Simulation summary

We ran r2SCAN+rVV10//rev-vdW-DF2 on atomic Cl adsorbed on Si-terminated tetragonal MoSi2(112) precovered with 8.1 Cl per nm² (1.24 nm² cell) (remark: the same calculation in rev-vdW-DF2 missed its lab check on clean surfaces; the surface itself rearranges; the layer has a lower arrangement that the search missed; may include a further rebuilding of the surface) and found that its adsorption energy, with more negative values meaning stronger binding is -2.60 eV and its change in adsorption energy relative to the clean surface (positive = weaker binding) is 1.28 eV.